First-principles data

| Crystal | Space group | System | Theory | Remark | Result |
|---|---|---|---|---|---|
| a-InGaZnO4 (low density, 4.75 g/cc) | - | O atom (bonded to 3 In; 3.38 Å from the defect) at interstitial H (charge +1; as a hydroxyl; nearest metals In at 2.7 Å, In at 2.8 Å, Zn at 2.9 Å, In at 3.2 Å and In at 3.6 Å) | r²SCAN | not checked against measurements; a learned potential made the glass; includes a lasting rearrangement of the glass; without the cell's charged background, about 0.2 eV higher per unit of positive charge; with the core hole its sign may differ | O 1s binding energy shift in the initial-state approximation, relative to the O mean in the pristine film 0.14 eV; initial-state O 1s core-level binding energy shift relative to the same atom in the defect-free structure 0.21 eV |
| non-crystalline In–Ga–Zn oxide with [In]:[Ga]:[Zn] = 3:2:1 | - | Zn atom (bonded to 4 O; 3.77 Å from the defect) at interstitial H (charge -1; as H on metal; nearest metals In at 1.7 Å, In at 2.0 Å, Ga at 2.6 Å, Ga at 2.7 Å and Ga at 3.5 Å) | r²SCAN | not checked against measurements; a learned potential made the glass; usually not the lowest form at this charge; without the cell's charged background, about 0.2 eV higher per unit of positive charge; with the core hole its sign may differ | Zn 1s binding energy shift in the initial-state approximation, relative to the Zn mean in the pristine film -0.16 eV; initial-state Zn 1s core-level binding energy shift relative to the same atom in the defect-free structure 0.18 eV |
| carbon interstitial at the coincident-site interface joining Al3Sc(111) to the N-terminated WC-type TaN(0001) face | - | solute coverage 1 atom per 0.87 nm², 1:4 coincidence cell, 0° rotation, TaN strained -1.6% and -1.6% | RPBE | the same calculation in r2SCAN missed its lab check; an idealized interface, with no sites tried inside the TaN; the conductor would break within itself first; the fracture surfaces are metastable | free-surface minus interface segregation energy per solute atom (Rice-Wang, negative = embrittling), with the solute on the Al3Sc fracture surface -0.81 eV |
| process CoOCl(g) + e⁻ → CoCl(g) + O⁺(g) + 2e⁻ | - | - | ωB97M-V//ωB97X-D3(BJ) | not checked against measurements; unsure, as CCSD(T) disagrees | 0 K thermochemical threshold energy 17.65 eV |
| loss of one O atom from adsorbed MoO2I2 to the surface, forming MoOI2* and O*, on Si-terminated Mo5Si3(110) | - | - | rev-vdW-DF2 | this method missed its lab check; it probably has a faster way to split | activation energy (Ea) relative to the adsorbed reactant state 0.31 eV; apparent activation barrier, referenced to the gas-phase reactant -3.13 eV |
| 2H-WSe2 | P63/mmc | interstitial Al, in the growth that favours it most, with chemical potentials relative to the elements of -1.1 eV for Al | r2SCAN+rVV10 with HSE06 band edges + a hydrogenic model with r2SCAN's band mass | a lower state may be missing; not checked against measurements | defect formation energy of the 0 charge state for EF at the valence band edge 4.17 eV |
| gaseous TeO⁺ | - | doublet, cation of: tellurium monoxide | ωB97X-D3(BJ) | - | r(Te-O) 1.746 Å |
| Te_Mo in free-standing monolayer 2H-MoTe2 | - | - | r2SCAN+rVV10 | such values missed their lab check | charge-state transition level (+1/+2) referenced to the VBM -0.54 eV; charge-state transition level (+1/+2) under the CBM 1.71 eV; charge-state transition energy E(+2/+1) on the absolute vacuum scale -5.62 eV; charge-state transition level (0/+1) referenced to the VBM 0.07 eV; charge-state transition level (0/+1) under the CBM 1.10 eV; charge-state transition energy E(+1/0) on the absolute vacuum scale -5.01 eV |
| aqueous cleavage of the Sn-O bond of Sn(CH3)(OH)2-OSn(OH)2CH3 (a cluster model of a tin-oxo resist) by oxalic acid | - | 3 additional explicit water molecules, 1 M etchant, pathway in which the metal first binds the incoming group | ωB97M-V/C-PCM//B3LYP-D4 | this method missed its lab check; the change with temperature is unreliable; the metal has fewer neighbors than in many solids, so may react far more easily than its film; the metal may hold too few waters; ωB97M-V's barriers on metals are below measured ones; forms with a further bridge, which can be much lower, were left out | log10 of the pseudo-first-order Eyring rate constant per bond in s⁻¹ at 80 °C and 1 mol/L etchant 7.6 |
| non-crystalline In–Ga–Zn oxide with [In]:[Ga]:[Zn] = 3:1:2 | - | In atom (neighbours O at 2.10, 2.10, 2.10, 2.13 and 2.24 Å; nearest metal Zn at 3.10 Å; 4.71 Å from the defect) at an O vacancy (charge +1; the missing O was bonded to 2 In and 1 Ga; nearest metals Ga at 1.7 Å, In at 2.1 Å, In at 2.4 Å, Ga at 3.4 Å and Zn at 3.5 Å) | LAK on r2SCAN geometries | not checked against measurements; a learned potential made the glass; the isotropic part lacks core polarization; this form is never the stable one in HSE06 | ¹¹⁵In isotropic hyperfine coupling constant 103 MHz; principal value of A(¹¹⁵In) with the smallest magnitude 98.0 MHz; intermediate-magnitude principal value of the ¹¹⁵In hyperfine tensor 98.0 MHz; largest-magnitude eigenvalue of the In-115 hyperfine matrix 114 MHz |
| Al(N(CH3)2)2(acac) on Al/Ir-terminated IrAl(110) | - | acac: acetylacetonate | r2SCAN+rVV10//rev-vdW-DF2 | the same calculation in rev-vdW-DF2 missed its lab check on binding energies | ΔG_ads (harmonic approximation, 200 °C, 10 Pa) -1.27 eV; ΔG_ads (harmonic approximation, 300 °C, 10 Pa) -0.88 eV; ΔG_ads (harmonic approximation, 400 °C, 10 Pa) -0.49 eV |
| amorphous Ga-Zn oxide (Ga:Zn = 1:5) | - | Zn atom (neighbours O at 1.95, 1.96, 1.98 and 2.00 Å; nearest metal Zn at 2.75 Å; 4.33 Å from the defect) at an O vacancy (charge +1; the missing O was bonded to 1 Ga and 3 Zn; nearest metals Ga at 1.7 Å, Zn at 1.8 Å, Zn at 2.8 Å, Zn at 2.8 Å and Zn at 3.1 Å) | LAK on r2SCAN geometries | not checked against measurements; a learned potential made the glass; the isotropic part lacks core polarization; this form is never the stable one in HSE06 | ⁶⁷Zn isotropic hf coupling 11.4 MHz; ⁶⁷Zn HFC tensor principal value of least magnitude 10.2 MHz; intermediate-magnitude principal value of the ⁶⁷Zn hyperfine tensor 10.6 MHz; ⁶⁷Zn hyperfine tensor eigenvalue of greatest magnitude 13.4 MHz |
| In3AlAs4 | P-43m | Si on As's site, an ordered alloy, with the pure elements as reservoirs | HSE06 | not converged with the cell's size; not checked against measurements | defect formation energy of the 0 charge state for EF at the valence band edge 2.28 eV |
| Y-doped ZnO (P63mc, 2.78% of Zn sites substituted, 1.2×10²¹ cm⁻³) | - | periodic charge-neutral doping, pristine r2SCAN lattice constants | r²SCAN | not checked against measurements | (EF − E_CBM)_SOC − (EF − E_CBM)_noSOC for the rigid-band pristine host with the same number of electrons 0.001 eV |
| α-quartz silicon dioxide | P3221, no. 154 | Al_Si-H_i pair, charge +1, spin 1/2, about C1 symmetry, nucleus: O with 1 Si at 1.67 Å and 1 Al at 1.76 Å, with the most spin | HSE06 | HSE06, which gave the structure, may spread the hole too far | ¹⁷O HFC principal value Aii (lowest in magnitude) 55.2 MHz; ¹⁷O principal hyperfine coupling constant (middle by magnitude) 56.0 MHz; largest-magnitude principal value of the ¹⁷O hyperfine tensor -224 MHz; A_iso^core(¹⁷O) 78.2 MHz |
| step in which adsorbed CCCHCHCHO and adsorbed O react to give adsorbed CCCHCCHO and adsorbed OH on Cu(111) | - | - | harmonic transition-state theory on rev-vdW-DF2 | this method missed its lab check on barriers | log10 of the forward rate constant in s⁻¹ at 200 °C, per site at unit coverages 5.6; log10 of the forward rate constant in s⁻¹ at 300 °C, per site at unit coverages 6.9; log10 of the forward rate constant in s⁻¹ at 400 °C, per site at unit coverages 7.7; base-10 logarithm of the per-site reverse rate constant in s⁻¹ at 300 °C and unit coverages 5.0 |
| gaseous AsEt3 | - | name: triethylarsine | binary-encounter-Bethe (BEB) theory on Hartree-Fock orbitals with an ωB97M-V threshold | not checked against measurements | total electron-impact ionization cross section at the peak 20.7 Å²; position of the maximum in the electron ionisation cross-section 70 eV |
| monoclinic ZrO2 | P21/c | C on O's site next to Mg on Zr's site, charge +4, at a 3-fold site of O, C1 symmetry, local vibrational mode: the highest of 3 | r²SCAN | its lab check passed, but had no case like this | harmonic vibrational frequency shift on substituting ¹³C for the defect's ¹²C -45.3 1/cm |
| NbCp(CO)4 adsorbed on Si-terminated NbSi2(10-12) precovered with 15.6 Nb per nm² | - | surface cell area 2.05 nm² | RPBE//rev-vdW-DF2 | the same calculation in rev-vdW-DF2 missed its lab check on clean surfaces; the surface itself rearranges; it may split as it lands | adsorption energy (negative values indicate binding) -5.83 eV |
| (50-51) TB in WC-type MoP | - | - | r²SCAN | not checked against measurements; a lower structure may exist; may depend on the cell's size | specific grain boundary energy 1.478 J m⁻²; grain-boundary free volume per unit area 0.23 Å |
| wz-Al0.75Sc0.25N with a cation-site B concentration of 8.33% | - | (0001) film, -3% epitaxial strain, one Al32Sc12B4N48 SQS supercell, single-domain state | r²SCAN | not checked against measurements | C11 333 GPa; C12 162 GPa; C13 128 GPa; C33 320 GPa; C44 80 GPa |
| the gas-phase ion-pair formation e⁻ + GaMe2(NH2) → GaMe2⁺ + NH2⁻ + e⁻ | - | - | r2SCAN-D4//ωB97X-D3(BJ) | not checked against measurements | 0 K thermochemical threshold energy 9.25 eV |
| gas-phase dissociation SnH2(PMe3)⁺ → SnH(PMe3)⁺ + H | - | - | ωB97M-V//ωB97X-D3(BJ) | not checked against measurements | ΔE_diss(0 K) 1.79 eV |
| O-for-N substitution in a monoclinic HfO2(010) stack with TiN(001) electrodes on both sides | - | outermost electrode layer at interface 1, site coordinated by 5 Ti, 9.4×10¹³ cm⁻² | r²SCAN | one site in one model; only its sign was checked against measurements | change in the barrier to electrons at the gate electrode (positive when the effective work function goes up) -0.06 eV |